First-principles data

PBEsol gives a (103) slab of MgV2Pd2 [I4/mmm] a surface energy of 1.72 J/m².